| Compound | Symmetry | Case | Method | Result |
|---|---|---|---|---|
| CoEuOS | P63mc | - | r²SCAN | phonon free energy at 50 K 42 meV per atom; phonon free energy at 100 K 39 meV per atom; phonon free energy at 200 K 23 meV per atom; phonon free energy at 298 K -2 meV per atom; phonon free energy at 600 K -120 meV per atom; phonon free energy at 1000 K -335 meV per atom |
| Bi2AgO4 | P4/ncc | at a temperature of 600 K | r²SCAN | lattice thermal conductivity κ_L 2.0 W m⁻¹ K⁻¹; lattice thermal conductivity κ_l in the absence of isotopic disorder 2.0 W m⁻¹ K⁻¹; lattice thermal conductivity of a polycrystal with 100 nm grains 1.7 W m⁻¹ K⁻¹; phononic thermal diffusivity 0.86 mm²/s; C_V/V 2.35 MJ/(m³ K); mode-heat-capacity-weighted average anharmonic linewidth as a percentage of frequency 6.4 |
| Cu4Ti3 | I4/mmm | - | r²SCAN | dν/dP of the highest-wavenumber mode 3.2 cm-1/GPa; mode Grüneisen parameter γ(ω_max) 1.46; minimum mode Grüneisen parameter γ_min (ω ≥ 50 cm-1) 1.2; B_0 148 GPa |
| C14H18O12S2Zn | P-1 | - | r²SCAN+rVV10 and r²SCAN | strongest IR peak position 2870 cm-1; intensity of the strongest infrared line 5976 km/mol; total infrared intensity 28626 km/mol; frequency of the highest polar LO mode 3691 cm-1 |
| GaInZnSe2S2 | C2 | - | r²SCAN | phonon frequency ω of the mode with the highest Raman intensity 180 cm-1; percent area of the most intense Raman band 23; scattering efficiency of the strongest Raman-active phonon 830 ×10⁻⁹ per cm per sr; differential Raman cross section per unit volume summed over all lines 3600 ×10⁻⁹ per cm per sr; average high-frequency dielectric constant ε_∞ 6.03 |
| InScS2 | R-3m | negative charge carriers (e⁻) | HSE06 + SOC | Seebeck coefficient (1e+18 cm⁻³ doping, 300 K) -546 uV/K; Seebeck coefficient (1e+19 cm⁻³ doping, 300 K) -349 uV/K; Seebeck coefficient (1e+20 cm⁻³ doping, 300 K) -164 uV/K; Seebeck coefficient (1e+21 cm⁻³ doping, 300 K) -47 uV/K |
| Ir2SrGe2 | I4/mmm | negative charge carriers (e⁻) | HSE06 + SOC | Seebeck coefficient (1e+18 cm⁻³ doping, 900 K) -2 uV/K; Seebeck coefficient (1e+19 cm⁻³ doping, 900 K) -2 uV/K; Seebeck coefficient (1e+20 cm⁻³ doping, 900 K) -2 uV/K; Seebeck coefficient (1e+21 cm⁻³ doping, 900 K) -2 uV/K |
| PtGeSeS2 | C2/m | - | r²SCAN+rVV10 | RMS atomic displacement (Se, a axis, 298 K) 0.136 angstrom; root mean square displacement (RMSD) of Se along the crystallographic b axis at 298 K 0.085 angstrom; rms displacement of Se along c at 298 K 0.095 angstrom; RMS atomic displacement (S, a axis, 298 K) 0.150 angstrom; root mean square displacement (RMSD) of S along the crystallographic b axis at 298 K 0.086 angstrom; rms displacement of S along c at 298 K 0.106 angstrom |
| Y2BaS4 | Pnma | at a temperature of 600 K | r²SCAN+rVV10 | median mean free path of heat-carrying phonons 20 nm; median v_g (heat carriers) 2.5 km/s; median heat-carrier lifetime 7.1 ps |
| Pd3Ca2Ge | R-3m | - | r²SCAN | electron-phonon coupling strength 0.20; relative contribution of the three lowest phonon branches to λ 25 %; SC transition temperature (Tc) 0.00 K; superconducting Tc from anisotropic theory 0.00 K; Sommerfeld constant γ including the electron-phonon factor (1 + λ) 4.6 mJ/(K² mol of formula units); D(E_F) including both spins 0.27 per eV per atom |
| PrKF4 | Pnma | - | r²SCAN | RMS atomic displacement (K, a axis, 298 K) 0.104 angstrom; root mean square displacement (RMSD) of K along the crystallographic b axis at 298 K 0.137 angstrom; rms displacement of K along c at 298 K 0.109 angstrom; RMS atomic displacement (Pr, a axis, 298 K) 0.076 angstrom; root mean square displacement (RMSD) of Pr along the crystallographic b axis at 298 K 0.067 angstrom; rms displacement of Pr along c at 298 K 0.083 angstrom |
| CaHfN2 | R-3m | at 300 K | r²SCAN | lattice thermal conductivity κ_L 15 W m⁻¹ K⁻¹; lattice thermal conductivity κ_l in the absence of isotopic disorder 15 W m⁻¹ K⁻¹; lattice thermal conductivity of a polycrystal with 100 nm grains 9.4 W m⁻¹ K⁻¹; phononic thermal diffusivity 5.8 mm²/s; C_V/V 2.53 MJ/(m³ K); mode-heat-capacity-weighted average anharmonic linewidth as a percentage of frequency 2.2 |
| AuLi3O3 | P42/mnm | - | r²SCAN | E_form -1.50 eV/atom |
| SnInTe | R-3m | at a temperature of 300 K | r²SCAN+rVV10 | median phonon group velocity (heat-carrying modes, κ_max direction) 1.2 km/s; median lifetime of heat-carrying phonons along the direction of highest thermal conductivity 44 ps |
| PdNa2Se2 | Cmc21 | - | r²SCAN | total (electronic + ionic) dielectric constant 12.5 |
| Dy2O2(SO4) (dysprosium oxysulfate) | C2/c | hole-type charge carriers | HSE | Seebeck coefficient (1e+18 cm⁻³ doping, 300 K) 774 uV/K; Seebeck coefficient (1e+19 cm⁻³ doping, 300 K) 576 uV/K; Seebeck coefficient (1e+20 cm⁻³ doping, 300 K) 377 uV/K; Seebeck coefficient (1e+21 cm⁻³ doping, 300 K) 182 uV/K |